Computed values

We ran HSE06 hybrid DFT on LiRh2Mg [Fm-3m] and found that its DOS within ~0.2 eV of EF is 0.406 states/eV per atom, its ⟨vF⟩ is 7.521 10⁵ m/s, its shear modulus (VRH average) is 49.39 GPa, its E_Hill is 129.6 GPa, its single-crystal elastic constant C11 is 164.1 GPa and its single-crystal elastic constant C12 is 89.80 GPa.
We ran r²SCAN+SOC on La2Ag3AuSi4 (lanthanum silver gold silicide) [C222] (at 3 GPa) and found that its DOS within ~0.2 eV of EF is 0.234 states/eV per atom.
We ran r2SCAN meta-GGA on intermetallic PtNi2Co3 [P4/mmm] (on the lattice of PtNi2Al3) and found that its DOS within ~0.2 eV of EF is 0.882 states/eV per atom, its near-EF spin polarization is -67.04 % and its maximum site-projected spin moment is 2.166 μ_B.
When intermetallic Fe2CoMn2Ni [P4mm] (on the lattice of Fe2CoPt2Ni) is calculated with r²SCAN+rVV10, the DOS within ~0.2 eV of EF is 0.623 states/eV per atom, the near-EF spin polarization is -52.91 % and the maximum site-projected spin moment is 3.677 μ_B.
We ran LAK on CrRh4 [I4/mmm] and found that its DOS within ~0.2 eV of EF is 1.209 states/eV per atom.
We ran DFT-LDA on intermetallic Au2AgIn2Sn [P-4m2] (-0.75% biaxial strain in the (001) plane) and found that its DOS within ~0.2 eV of EF is 0.332 states/eV per atom.
When intermetallic Hf2WGa3 [R-3m] (on the lattice of Hf2WAl3) is calculated with r2SCAN meta-GGA, the DOS within ~0.2 eV of EF is 0.469 states/eV per atom.
When Hg3SnSeTe3 [P4/mmm] is calculated with DFT (PBEsol), the DOS within ~0.2 eV of EF is 0.425 states/eV per atom, the shear modulus (VRH average) is 21.42 GPa, the E_Hill is 57.03 GPa, the single-crystal elastic constant C11 is 80.27 GPa, the single-crystal elastic constant C12 is 47.83 GPa and the single-crystal elastic constant C13 is 35.98 GPa.
When TaV2MoS6 (tantalum vanadium molybdenum sulfide) [R3] (at 5 GPa) is calculated with HSE06 hybrid DFT, the DOS within ~0.2 eV of EF is 0.462 states/eV per atom.
When hexagonal YPdAl [P-62m] is calculated with DFT (PBEsol) (remark: doubtful: the average over energy may be far from the value at the Fermi level itself, and can even change the other way), the DOS within ~0.2 eV of EF is 0.684 states/eV per atom.
We ran DFT (PBEsol) on LaRuGe3 (lanthanum ruthenium germanide) [I4mm] and found that its DOS within ~0.2 eV of EF is 0.386 states/eV per atom, its unscreened plasma energy averaged over polarisation directions is 3.949 eV, its in-plane Drude plasma frequency is 3.477 eV, its intraband plasma energy for polarisation parallel to the c axis is 4.753 eV, its bulk resistivity × MFP, directional mean is 18.01 10⁻¹⁶ Ω m² and its (ρλ)_ab is 23.09 10⁻¹⁶ Ω m².
When IrCo4 [R-3m] is calculated with DFT-LDA, the DOS within ~0.2 eV of EF is 1.466 states/eV per atom, the near-EF spin polarization is -33.05 % and the maximum site-projected spin moment is 1.633 μ_B.
We ran rSCAN on intermetallic Ti2Mo2Ru [I4/mmm] and found that its DOS within ~0.2 eV of EF is 0.472 states/eV per atom.
We ran DFT (PBEsol) on intermetallic RhCu2Al [F-43m] and found that its DOS within ~0.2 eV of EF is 0.433 states/eV per atom, its ⟨vF⟩ is 6.515 10⁵ m/s, its single-crystal elastic constant C11 is 174.4 GPa, its single-crystal elastic constant C12 is 187.0 GPa, its single-crystal elastic constant C44 is 110.2 GPa and its unscreened plasma energy averaged over polarisation directions is 6.770 eV.
When YNi4Si (yttrium nickel silicide) [Cmmm] (on the lattice of YNi4Al) is calculated with r2SCAN meta-GGA, the DOS within ~0.2 eV of EF is 0.628 states/eV per atom, the unscreened plasma energy averaged over polarisation directions is 4.340 eV and the bulk resistivity × MFP, directional mean is 11.23 10⁻¹⁶ Ω m².
When LuSc2S3 (lutetium scandium sulfide) [P-3m1] is calculated with r²SCAN+SOC, the DOS within ~0.2 eV of EF is 0.471 states/eV per atom.